Simulation summary

Calculations on P_O in monoclinic HfO2 (P21/c, monoclinic) (O site with 3 Hf ligands, mean bond length 2.08 Å, net spin moment 1 μB when the charge is +2 and 0 μB when it is +1, metastable geometry at charge +1) with HISS (remark: it has rearranged away from the named sites; one charge is never the lowest (negative U); such barriers missed their lab check, and real ones can be far lower) yield a classical thermal barrier for electron capture from the 1D configuration-coordinate model, starting charge state +2 of 1.39 eV and a non-radiative electron-capture barrier by Marcus theory, starting from charge state +2 of 1.29 eV.